Calculated properties

* gallium monoarsenide [F-43m], As primary knock-on atom (PKA), bonded to 4 Ga, 144-atom cell at 0 K, kicked along [0.17 -1 0.01], 48° from pointing at a bonded neighbour, on a line that passes 1.6 Å from the Ga atom 4.4 Å ahead: r²SCAN molecular dynamics (remark: not checked against measurements) threshold displacement energy (for any lasting damage) 15.0 eV, threshold displacement energy (for a Frenkel pair, not necessarily of the struck atom) 15.0 eV
* hydrogen interstitial defect in a-In-Zn-O, In/Zn = 2/1, 168-atom sample no. 3, Fermi level at the conduction band minimum, against ½H2: r2SCAN meta-GGA (remark: a learned potential made the glass; the activation energy is too high, to judge by measurements) lowest formation energy plus long-range migration barrier (charge +1) -0.35 eV
* amorphous InGaZnO4 with a low mass density of 4.75 g cm⁻³, In atom (neighbours O at 2.04, 2.09, 2.13, 2.19 and 2.22 Å; nearest metal Ga at 2.95 Å; 4.76 Å from the defect) at an O vacancy (charge +1; the missing O was bonded to 3 In; nearest metals In at 2.2 Å, In at 2.3 Å, In at 3.0 Å, Zn at 3.2 Å and In at 3.7 Å): r2SCAN meta-GGA (remark: a learned potential made the glass; this form is never the stable one in HSE06) net s spin on the atom (in its PAW sphere) 0.007 electrons, net p spin on the atom (in its PAW sphere) 0.002 electrons, net d spin on the atom (in its PAW sphere) 0.000 electrons
* neutral Cr atom interacting with a neutral Tc atom in vacuum, lowest electronic state found, head-on collision, by centre-of-mass energy: scalar-relativistic MP2 (remark: not checked against measurements; far from CCSD(T), as second order isn't enough) distance of closest approach (at 10 eV) 1.286 Å, distance of closest approach (at 30 eV) 1.175 Å
* diamond cubic elemental silicon [Fd-3m], Cl interstitial defect (Cl_{i}), charge +1, no free-carrier scattering: HSE06 (partly with r²SCAN force constants) + T-matrix and Boltzmann transport (remark: the same calculation in r2SCAN missed its lab check on dopants that give free carriers; from a small supercell, whose images affect the defect strongly; rough, as an atom is too loosely held to be harmonic) threshold defect concentration (lowering the lattice thermal conductivity at 300 K by 10%) 1e+19 cm⁻³, threshold defect concentration (lowering the lattice thermal conductivity at 300 K by 50%) 1.6e+20 cm⁻³
* Σ3(110)/(114)[1-10] asymmetric tilt GB in diamond cubic Ge: HSE06 hybrid DFT (remark: not checked against measurements; may depend on the cell's size) work of separation 1.86 J/m²
* gas-phase reaction Rh(Me-amd)(C2H4)2 + NH3 → Rh(NH2)(C2H4)2 + HMe-amd, Me-amd: N,N'-dimethylacetamidinato: ωB97M-V//PBE0-D3(BJ) (remark: not checked against measurements; the saddle lies below the separated products; the barrier from the reactants' complex may be much higher) activation enthalpy at 298 K (one step, from separated reactants) 1.5 kJ/mol, Gibbs energy of activation at 298 K and 1 bar (one step, from separated reactants) 56 kJ/mol, Gibbs energy of activation at 500 K and 1 bar (one step, from separated reactants) 92 kJ/mol, Gibbs energy of activation at 700 K and 1 bar (one step, from separated reactants) 127 kJ/mol
* amorphous mixed oxide of indium, gallium and zinc in the atomic proportions 1:1:4, Zn atom (bonded to 3 O; to 4 O without the defect; 2.28 Å from the defect) at an O vacancy holding one H (charge +1; as H on metal; the missing O was bonded to 1 Ga and 2 Zn; nearest metals Zn at 1.9 Å, Ga at 1.9 Å, Zn at 2.3 Å, Zn at 3.5 Å and In at 3.6 Å): r2SCAN meta-GGA (remark: such values missed their lab check; a learned potential made the glass) quadrupole coupling C_Q of ⁶⁷Zn 46.6 MHz, field-gradient asymmetry η 0.35
* metal-ferroelectric-metal stack of (001)-oriented P4mm PbZr0.5Ti0.5O3 and Al(001) electrodes at zero bias, 17 cation planes thick, ending in (Zr,Ti)O2, ordered alloy, fcc Al strained to fit the film, abrupt single-domain model: r²SCAN+rVV10 (remark: not checked against measurements) lower principal strain of the electrode to fit the film (positive if tensile) 0.1 %, higher principal strain of the electrode to fit the film (positive if tensile) 0.1 %
* one Sn atom on free-standing graphene with a divacancy whose 4 rim atoms are replaced by N and O in turn, where it lands, in a periodic sheet of 70 atoms: r²SCAN+rVV10 work function (on the atom's side) 3.66 eV
* gaseous C2HF5, name: pentafluoroethane: B2GP-PLYP-D3(BJ)//ωB97X-D3(BJ) vertical ionization energy 13.48 eV, adiabatic ionization energy 11.99 eV
* alpha-quartz silicon(IV) oxide [P3221], P–H defect pair (P_{Si}–H_{i}), charge 0, atom: O with 1 Si at 1.61 Å and 1 P at 1.67 Å, 1.7 Å from the defect: PBEsol ΔSCF on r²SCAN geometries (remark: such values missed their lab check) core-level O 1s binding-energy shift (relative to the perfect crystal) -0.51 eV
* gas-phase dissociative ionization e⁻ + AlCl(NHtBu) → Al(NHtBu) + Cl⁺ + 2 e⁻: ωB97M-V//ωB97X-D3(BJ) (remark: not checked against measurements) thermochemical threshold energy at 0 K 16.19 eV
* gaseous ReO2H, name: hydridodioxorhenium: ωB97M-V//ωB97X-D3(BJ) (remark: not checked against measurements; the double hybrid and the other functionals disagree; a ground state's spin is unsure) vertical ionization energy 10.45 eV
* an isolated pair of neutral Co and Lu atoms, lowest electronic state found, the interaction energy over the bare nuclei's repulsion: scalar-relativistic r²SCAN (remark: not checked against measurements) screening function (0.3 Å apart) 0.114, screening function (0.35 Å apart) 0.0879, screening function (0.4 Å apart) 0.0676, screening function (0.45 Å apart) 0.0526, screening function (0.5 Å apart) 0.0416, screening function (0.6 Å apart) 0.0267
* aqueous [Cu(HPO4)(H2O)4], square pyramidal, doublet, ligand bound by 1 phosphoryl O, protonated at phosphoryl O; ligand, in any protonation state: phosphate: ωB97M-V/SMD//B3LYP-D4 with no outer waters Wiberg bond order from Cu to the ligand's phosphoryl O 0.27, lowest Wiberg bond order from Cu to water 0.07, highest Wiberg bond order from Cu to water 0.19
* elementary step CHCHCCHCH* + * → CHCHCCHC* + H* on Ni(111): harmonic transition-state theory on optB88-vdW//rev-vdW-DF2 (remark: the same calculation in rev-vdW-DF2 missed its lab check on barriers) log10 of the forward rate constant in s⁻¹ (200 °C) 6.0, log10 of the forward rate constant in s⁻¹ (300 °C) 7.3, log10 of the forward rate constant in s⁻¹ (400 °C) 8.2, log10 of the backward rate constant in s⁻¹ (300 °C, per site at unit coverages) 8.0
* O vacancy with one H inside, in amorphous SnZnO (cation ratio Sn:Zn = 1:2), charge -1, with H bonded to Zn at 1.67 Å, Zn at 1.70 Å, Zn at 2.19 Å, and 2.49 Å from the nearest O: r2SCAN meta-GGA (remark: a learned potential made the glass; this method's wavenumbers just missed their lab check) highest harmonic wavenumber of H 1416 cm-1, Bader charge of H -0.41 e
* molybdenum [Im-3m], free-standing (100) nanofilm (thickness 0.95 nm), 6 atomic layers: RPBE on rescaled r²SCAN geometries density of states at the Fermi level 0.863 states/(eV atom)
* GeH4 adsorbed on chlorinated m-HfO2(-111) (2.3 nm⁻² terminal Cl, 6.9 nm⁻² bridging Cl), coverage 0.76 per nm², intact: ωB97M-V//r²SCAN+rVV10 (remark: not checked against measurements) adsorption energy (negative if bound) -0.23 eV
* unsupported 12-cation-layer ZrO2 (100) slab cleaved from the antipolar Pbca phase, indexed on a 10.1 × 5.3 × 5.1 Å cell, bare: r²SCAN+rVV10 (remark: not checked against measurements) spacing between cation layers 1 and 2 (counted from the surface, mean of both faces) 2.273 Å, spacing between cation layers 2 and 3 (counted from the surface, mean of both faces) 2.714 Å, spacing between cation layers 3 and 4 (counted from the surface, mean of both faces) 2.322 Å, spacing between cation layers 4 and 5 (counted from the surface, mean of both faces) 2.708 Å, spacing between cation layers 5 and 6 (counted from the surface, mean of both faces) 2.323 Å, spacing between cation layers 6 and 7 (counted from the surface, mean of both faces) 2.709 Å
* h-boron nitride, Ca atom occupying a B lattice site (Ca_{B}): r²SCAN+rVV10 distance from the Ca atom to its nearest neighbour, N (charge +1) 2.27 Å, displacement of the Ca atom from the lattice site (charge +1) 1.40 Å, distance from the Ca atom to its nearest neighbour, N (charge 0) 2.16 Å, displacement of the Ca atom from the lattice site (charge 0) 1.21 Å, distance from the Ca atom to its nearest neighbour, N (charge -1) 2.16 Å, displacement of the Ca atom from the lattice site (charge -1) 1.21 Å
* β-trisilicon tetranitride [P63/m], Rh interstitial defect (Rh_{i}), net spin 1 μB at charge -2 and 0 μB at charge -3: DD-r²SCAN (remark: one charge is never the lowest (negative U); the same atoms are lower as another defect; such values missed their lab check) vertical emission energy if radiative (electron capture at charge -2) 0.48 eV, vertical photoionization energy (electron release from charge -3) 2.89 eV, vertical emission energy if radiative (hole capture at charge -3) 4.06 eV, vertical photoionization energy (hole release from charge -2) 6.48 eV
* antipolar orthorhombic (Pbca) ZrO2 with Ba on 3.12% of the cation sites and compensating vacancies on 1.56% of the O sites, clamped to the polar phase's (001) plane at +2% biaxial strain, in its own lowest orientation, one quasi-random Zr31BaO63 cell: r²SCAN+rVV10 (remark: not checked against measurements) shortest edge of the pseudocubic cell 4.968 Å, middle edge of the pseudocubic cell 5.164 Å, longest edge of the pseudocubic cell 5.397 Å